formula	case	functional	remark	¹⁷O C_Q [MHz]	asymmetry parameter of the nuclear quadrupole interaction
amorphous InGaZnO4 (a-InGaZnO4)	O atom (bonded to 1 In, 1 Ga and 2 Zn; 2.75 Å from the defect) at interstitial H (charge +1; as a hydroxyl; nearest metals Ga at 2.4 Å, Zn at 2.4 Å, Zn at 2.5 Å, Zn at 2.8 Å and Ga at 2.9 Å)	r2SCAN meta-GGA	such values missed their lab check; a learned potential made the glass	2.16	0.56